First-principles data

wurtzite aluminum nitride, complex of Ca at the Al position and a H interstitial (Ca_{Al}–Hᵢ), total spin moment of 1 μB in the +1 charge state and 0 μB in the 0 charge state; HSE (remark: such values missed their lab check); emission linewidth at 0 K for electron capture by the +1 charge state 0.55 eV
reaction Co(tmeda)Cl2* → CoCl2* + tmeda* on Co/Si-terminated CoSi(100) precovered with 5.1 CH3 per nm², 1.56 nm² cell, tmeda: tetramethylethylenediamine; optB88-vdW//rev-vdW-DF2 (remark: the same calculation in rev-vdW-DF2 missed its lab check on clean surfaces' barriers; no saddle was found on the path); top of the proposed energy profile, referenced to the adsorbed reactant 0.37 eV; energy of the highest point on the proposed path relative to the gas-phase reactant -1.80 eV
zinc telluride (#216), pure shear stress on the (111) plane in the [112̄] direction; r²SCAN; strain normal to the shear plane at 1.4% shear strain 0.0 %; strain normal to the shear plane at 3.5% shear strain 0.0 %; strain normal to the shear plane at 7% shear strain 0.0 %; strain normal to the shear plane at 10.5% shear strain 0.1 %; strain normal to the shear plane at 14% shear strain 0.0 %; strain normal to the shear plane at 17.5% shear strain -0.1 %
gaseous Mg(SiMe3)Cl, name: chloro(trimethylsilyl)magnesium; binary-encounter-Bethe (BEB) theory on Hartree-Fock orbitals with an ωB97M-V threshold (remark: not checked against measurements); electron-impact total ionization cross section (TICS) at 10 eV 0.385 Å²; electron-impact total ionization cross section (TICS) at 12 eV 1.06 Å²; electron-impact total ionization cross section (TICS) at 15 eV 3.25 Å²; electron-impact total ionization cross section (TICS) at 20 eV 7.80 Å²; electron-impact total ionization cross section (TICS) at 30 eV 13.6 Å²; electron-impact total ionization cross section (TICS) at 50 eV 17.7 Å²